Calculated properties

Formula, Symmetry, Case, experiment, Functional, Remark, Result
Ba4Ge3O10, I4/mmm, "+1.5% uniaxial strain along [110], other dimensions held", -, DFT (r2SCAN), -, lowest optical phonon frequency at Γ (imaginary shown as negative) 63.78 cm^-1
Au2C, P6_3/mmc, -, -, hybrid DFT (HSE06), -, cell volume per atom 14 Å³/atom
AlB2N3, I-4m2, "biaxial ε∥ = +0.5%, (001) plane", -, DFT (r2SCAN), -, cell volume per atom 7 Å³/atom
NiTa, P4/nmm, lattice parameters set to TaPd values, -, DFT (LDA), -, "near-Fermi-level density of states (DOS, window half-width ≈ 0.2 eV) 0.600 states/eV per atom; average band velocity magnitude at EF 4.046 10⁵ m/s"
V2Hf4CN, P-3m1, -, -, DFT (r2SCAN), -, computed energy band gap 0.0 eV
ordered Ga0.5Al0.5Bi, I-42d, -, -, DFT-PBEsol, -, formation enthalpy 0.1 eV atom⁻¹
ordered Ga0.75Al0.25N, R3m, -, "Ga0.75Al0.25N (alloy): optical gap = 4.2 eV (film, nanostructure, 10 K, approximate absorption edge, waveguide layer in GaN quantum dot heterostructure, photoluminescence excitation)", hybrid DFT (HSE06), -, computed energy band gap 3.5 eV
SnBa2O4, Pbam, -, -, DFT-PBEsol, -, static dielectric constant ε0 16
Ag3Te2, P-3m1, -, -, hybrid DFT (HSE06), -, cell volume per atom 25 Å³/atom
BiNaS2, Pm, -, -, WC, -, formation enthalpy -0.8 eV atom⁻¹
Sc3BSn, Pm-3m, -, -, DFT (r2SCAN), -, bulk modulus 88 GPa
BaRuAs, P4/nmm, -, -, DFT-PBEsol, -, cell volume per atom 28 Å³/atom
Ni5Ta, C2/m, -, -, MACE-MPA-0 (machine-learned potential), -, lowest optical phonon frequency at Γ (imaginary shown as negative) 119.0 cm^-1
Tl2RuIr3Sc6, I4mm, -, -, DFT (r2SCAN), -, cell volume per atom 19 Å³/atom
ZnLiRbSe2, I-4m2, -, -, DFT-PBEsol, -, me* 0.18 mₑ
NiFe2Mn2, I4mm, "uniaxially strained by +1% along [001], zero transverse strain", -, DFT-PBEsol, doubtful, net magnetic moment μ 0.9 μB per atom
Al2AgPt2Ru, P-4m2, -, -, PET-MAD-S 1.6 (machine-learned potential), -, G_VRH 23.96 GPa; E_VRH 68.11 GPa; C11 159.9 GPa; C12 137.0 GPa; C13 133.5 GPa; C33 174.0 GPa
SnNaAs, R3m, -, -, rMS-RPBEl, doubtful: the cell isn't fully relaxed, formation enthalpy -0.3 eV atom⁻¹
TaYO4, I4_1/amd, -, -, DFT-PBEsol, -, bulk modulus 137 GPa
Sn8PtIr3, Pm-3m, -, -, r2SCAN+SOC, -, formation enthalpy -0.3 eV atom⁻¹
Ta5Ni2, I4/mmm, -, -, DFT (LDA), -, "near-Fermi-level density of states (DOS, window half-width ≈ 0.2 eV) 0.927 states/eV per atom"
HgSb2Se2Cl2, C2/m, "biaxial ε∥ = +2.4%, (001) plane", -, evGW@r2SCAN, -, computed energy band gap 1.8 eV
GaPtNiCa2, Cm, -, -, r2SCAN-L, -, "near-Fermi-level density of states (DOS, window half-width ≈ 0.4 eV) 0.512 states/eV per atom; Ca2Ni2Ga–Ca2Pt2Ga mixing energy (Immm endmembers as reference) -16.64 meV atom⁻¹"
Ag4PdCu, C2/m, -, -, DFT-PBEsol, -, cell volume per atom 15 Å³/atom